- triclinic LiCa2ICl4 [P-1]: r2SCAN meta-GGA net magnetization 0.00 μB/atom
- triclinic Ca3Ag8BeV16O48 [P1]: DFT (PBEsol) net magnetization 0.00 μB/atom
- Y8Pd24B [Pm-3m]: r2SCAN meta-GGA net magnetization 0.00 μB/atom
- monoclinic NiPt3Si4 [P21/m]: DFT (PBEsol) net magnetization 0.00 μB/atom